First-principles data

r²SCAN run on LaCu4P3 [P4/nmm] finished: (1/ρ)(dρ/dT) at 300 K = 0.37 % per K, ρ(77 K) = 4.5 micro-ohm cm, resistivity of a 8 nm nanowire along the most favorable of the three axes at 300 K = 54 micro-ohm cm, current-weighted average electron MFP ⟨ℓ⟩ at 300 K = 11 nm, Drude lifetime τD at T = 300 K = 18 fs, electronic thermal conductivity LσT at 300 K (Wiedemann–Franz) = 24 W/m·K
r²SCAN run on WNiP2 [P6_3/mmc] finished: (1/ρ)(dρ/dT) at 300 K = 0.38 % per K, ρ(77 K) = 3.3 micro-ohm cm, resistivity of a 8 nm nanowire along the most favorable of the three axes at 300 K = 40 micro-ohm cm, current-weighted average electron MFP ⟨ℓ⟩ at 300 K = 11 nm, Drude lifetime τD at T = 300 K = 18 fs, electronic thermal conductivity LσT at 300 K (Wiedemann–Franz) = 32 W/m·K
r²SCAN run on Zr5CuBi3 [P63/mcm] finished: (1/ρ)(dρ/dT) at 300 K = 0.35 % per K, ρ(77 K) = 9.1 micro-ohm cm, resistivity of a 8 nm nanowire along the most favorable of the three axes at 300 K = 38 micro-ohm cm, current-weighted average electron MFP ⟨ℓ⟩ at 300 K = 5.3 nm, Drude lifetime τD at T = 300 K = 12 fs, electronic thermal conductivity LσT at 300 K (Wiedemann–Franz) = 15 W/m·K
r²SCAN run on La2Ni2Zn [Immm] finished: (1/ρ)(dρ/dT) at 300 K = 0.34 % per K, ρ(77 K) = 17 micro-ohm cm, resistivity of a 8 nm nanowire along the most favorable of the three axes at 300 K = 69 micro-ohm cm, current-weighted average electron MFP ⟨ℓ⟩ at 300 K = 2.5 nm, Drude lifetime τD at T = 300 K = 5.4 fs, electronic thermal conductivity LσT at 300 K (Wiedemann–Franz) = 9.3 W/m·K
PBEsol + spin-orbit coupling run on fcc Ir [Fm-3m] finished: (1/ρ)(dρ/dT) at 300 K = 0.36 % per K, ρ(77 K) = 0.73 micro-ohm cm, resistivity of a 8 nm nanowire along the most favorable of the three axes at 300 K = 11 micro-ohm cm, current-weighted average electron MFP ⟨ℓ⟩ at 300 K = 8.2 nm, Drude lifetime τD at T = 300 K = 9.6 fs, electronic thermal conductivity LσT at 300 K (Wiedemann–Franz) = 150 W/m·K
r²SCAN run on SrIr2In2 [I4/mmm] finished: (1/ρ)(dρ/dT) at 300 K = 0.34 % per K, ρ(77 K) = 3.6 micro-ohm cm, resistivity of a 8 nm nanowire along the most favorable of the three axes at 300 K = 31 micro-ohm cm, current-weighted average electron MFP ⟨ℓ⟩ at 300 K = 11 nm, Drude lifetime τD at T = 300 K = 14 fs, electronic thermal conductivity LσT at 300 K (Wiedemann–Franz) = 42 W/m·K
r²SCAN run on SrRu2P2 [I4/mmm] finished: (1/ρ)(dρ/dT) at 300 K = 0.38 % per K, ρ(77 K) = 3.5 micro-ohm cm, resistivity of a 8 nm nanowire along the most favorable of the three axes at 300 K = 43 micro-ohm cm, current-weighted average electron MFP ⟨ℓ⟩ at 300 K = 9.3 nm, Drude lifetime τD at T = 300 K = 15 fs, electronic thermal conductivity LσT at 300 K (Wiedemann–Franz) = 32 W/m·K
r²SCAN run on Sc4RhPd3 [P4/mmm] finished: (1/ρ)(dρ/dT) at 300 K = 0.35 % per K, ρ(77 K) = 2.3 micro-ohm cm, resistivity of a 8 nm nanowire along the most favorable of the three axes at 300 K = 16 micro-ohm cm, current-weighted average electron MFP ⟨ℓ⟩ at 300 K = 8.8 nm, Drude lifetime τD at T = 300 K = 12 fs, electronic thermal conductivity LσT at 300 K (Wiedemann–Franz) = 64 W/m·K
PBEsol run on Ti5P3 [Pnma] finished: (1/ρ)(dρ/dT) at 300 K = 0.38 % per K, ρ(77 K) = 23 micro-ohm cm, resistivity of a 8 nm nanowire along the most favorable of the three axes at 300 K = 180 micro-ohm cm, current-weighted average electron MFP ⟨ℓ⟩ at 300 K = 1.6 nm, Drude lifetime τD at T = 300 K = 8.0 fs, electronic thermal conductivity LσT at 300 K (Wiedemann–Franz) = 3.9 W/m·K
PBEsol + spin-orbit coupling run on BaAuSn3 [I4mm] finished: (1/ρ)(dρ/dT) at 300 K = 0.34 % per K, ρ(77 K) = 4.3 micro-ohm cm, resistivity of a 8 nm nanowire along the most favorable of the three axes at 300 K = 33 micro-ohm cm, current-weighted average electron MFP ⟨ℓ⟩ at 300 K = 13 nm, Drude lifetime τD at T = 300 K = 13 fs, electronic thermal conductivity LσT at 300 K (Wiedemann–Franz) = 36 W/m·K
r²SCAN run on Hf2V3Ir [R-3m] finished: (1/ρ)(dρ/dT) at 300 K = 0.39 % per K, ρ(77 K) = 2.0 micro-ohm cm, resistivity of a 8 nm nanowire along the most favorable of the three axes at 300 K = 34 micro-ohm cm, current-weighted average electron MFP ⟨ℓ⟩ at 300 K = 14 nm, Drude lifetime τD at T = 300 K = 27 fs, electronic thermal conductivity LσT at 300 K (Wiedemann–Franz) = 40 W/m·K
PBEsol + spin-orbit coupling run on RhHf2N2 [I4/mmm] finished: (1/ρ)(dρ/dT) at 300 K = 0.40 % per K, ρ(77 K) = 2.1 micro-ohm cm, resistivity of a 8 nm nanowire along the most favorable of the three axes at 300 K = 17 micro-ohm cm, current-weighted average electron MFP ⟨ℓ⟩ at 300 K = 9.1 nm, Drude lifetime τD at T = 300 K = 11 fs, electronic thermal conductivity LσT at 300 K (Wiedemann–Franz) = 48 W/m·K